Simulation summary

[PBE+D3+SOC] Ag₃Cu₃Al₂ (R3̄m), -3.6% equibiaxial strain in (0001) (remark: doubtful: the k-mesh, or the interpolation on it, may be too coarse): electronic density of states near the Fermi level (within about 0.2 eV) = 0.265 states/eV per atom
[GGA-PBE] Cu₃Ag₃Sn₂ (P4mm), pressure: 2.5 GPa: electronic density of states near the Fermi level (within about 0.2 eV) = 0.296 states/eV per atom
[GGA-PBE] γ-PtBi₂, -4.5% equibiaxial strain in (0001) (remark: doubtful): electronic density of states near the Fermi level (within about 0.2 eV) = 0.298 states/eV per atom
[revTPSS] GaAlNSb (P6̄m2) (remark: doubtful): electronic density of states near the Fermi level (within about 0.2 eV) = 0.169 states/eV per atom
[GGA-PBEsol] IrPtGeSi (P2₁/m), -4.5% uniaxial deformation along [010], cell otherwise fixed: electronic density of states near the Fermi level (within about 0.2 eV) = 0.183 states/eV per atom, strain energy per atom = 29.30 meV/atom, σ_uniaxial (tensile > 0) = -13.90 GPa
[r²SCAN+rVV10] ordered Cd₀.₅Mg₀.₅SnO₂ (Pmm2), pressure: 6 GPa: electronic density of states near the Fermi level (within about 0.2 eV) = 0.101 states/eV per atom
[GGA-PBE] Z phase (NbCrN), +1.2% equibiaxial strain in (001): electronic density of states near the Fermi level (within about 0.2 eV) = 0.420 states/eV per atom, strain energy per atom = 6.570 meV/atom, mean in-plane stress σ∥ (positive = tensile) = 7.782 GPa
[r²SCAN+D3(BJ)] 1T'-TaTe₂ (C2/m), -1.5% equibiaxial strain in (001): electronic density of states near the Fermi level (within about 0.2 eV) = 0.333 states/eV per atom, strain energy per atom = 3.915 meV/atom, mean in-plane stress σ∥ (positive = tensile) = -1.619 GPa